Compound, Method, Field at which electrons ionise 10⁴ times per cm [MV/cm]
9-micron 4H-Al3GaN4 layer with 2E15/cm³ doping, "PBE bands corrected to HSE06 with PBE electron-phonon scattering, in an energy-diffusion equation", 6.31